Crystal	Space group	System	Theory	Result
monoclinic PdSnY2	P2_1/m	recoil-free γ-ray resonance absorption by tin-119	r2SCAN meta-GGA	Sn isomer shift δ (vs. CaSnO3 or SnO2) 1.80 mm/s; Mössbauer quadrupole splitting of tin 0.33 mm/s; EFG tensor eigenvalue Vzz for Sn -4.02 ×10²¹ V/m²; EFG asymmetry parameter η at the Sn site 0.16
LaMg2AuSn	I4mm	119Sn Mössbauer spectrum	r2SCAN meta-GGA	Sn isomer shift δ (vs. CaSnO3 or SnO2) 1.82 mm/s; Mössbauer quadrupole splitting of tin -0.76 mm/s; EFG tensor eigenvalue Vzz for Sn 9.17 ×10²¹ V/m²; EFG asymmetry parameter η at the Sn site 0.00
ZnCoSnF6	P312	119Sn Mössbauer spectrum	r2SCAN meta-GGA	Sn isomer shift δ (vs. CaSnO3 or SnO2) 4.59 mm/s; Mössbauer quadrupole splitting of tin 0.15 mm/s; EFG tensor eigenvalue Vzz for Sn -1.77 ×10²¹ V/m²; EFG asymmetry parameter η at the Sn site 0.00
tetragonal AgAu7In2Sn2	I4/mmm	recoil-free γ-ray resonance absorption by tin-119	r2SCAN meta-GGA	Sn isomer shift δ (vs. CaSnO3 or SnO2) 2.47 mm/s; Mössbauer quadrupole splitting of tin -0.04 mm/s